Simulation summary

According to PBEsol, TiTaNb3 (C2/m) has a volume of 17.3 Å³ per atom.
According to r2SCAN+SOC, the (001) surface of CuZrSi (Pnma) (3.6 Å film) has a work function of 3.40 eV.